Calculated properties

We ran r²SCAN on RhIr2Zn [C2/m] and found that its unscreened Drude plasma energy is 5.59 eV, its lowest unscreened intraband plasma energy over electric-field directions is 3.55 eV, its −ε′/ε″ (633 nm) is 0.64, its solar-weighted absorptance of an optically thick sample is 27 %, its fraction of daylight transmitted by a 10-nm-thick film is 15 % and its spectral extent of optical hyperbolicity is 0.00 eV.

When Ca2ScNbO6 [C2/m] is calculated with r²SCAN, the magnitude of the Sc quadrupole coupling constant is 6.91 MHz, the highest-frequency Sc NQR line is 1.44 MHz, the principal EFG component Vzz at the Nb site is -2.09 ×10²¹ V/m², the ηQ(Nb) is 0.59, the magnitude of the Nb quadrupole coupling constant is 16.1 MHz and the highest-frequency Nb NQR line is 2.61 MHz.

We ran r²SCAN on Ni4IrZn3 [Pmma] and found that its per-atom electron population of the occupied Ni(3d) states is 9.0, its Ni 3d-band center vs. EF (occupied states) is -1.83 eV, its per-atom electron population of the occupied Ir(5d) states is 8.2, its Ir 5d-band center vs. EF (occupied states) is -3.30 eV, its per-atom electron population of the occupied Zn(3d) states is 10 and its Zn 3d-band center vs. EF (occupied states) is -7.50 eV.

We ran r²SCAN on Zr3In [I4/mmm] and found that its Zr–In nearest-neighbor distance is 3.09 Å and its first-neighbor distance r(Zr–Zr) is 3.09 Å.